{"formula": "HgBeS2", "sg": "Pmn21", "case": "(010) facet, 22.9 Å thick", "xc": "DFT (LDA)", "calculated bandgap [eV]": 1.03}
{"formula": "Zr2PtGe2", "sg": "P4/mbm", "case": "(100) surface, 6.5 Å film", "xc": "r2SCAN+SOC", "calculated bandgap [eV]": 0.27}